First-principles data

At the DFT (PBEsol) level, orthorhombic AlAgSeS (I2_12_12_1) shows a mixing energy relative to AgAlSe2 and AgAlS2 in the I-42d structure of 4.952 meV atom⁻¹.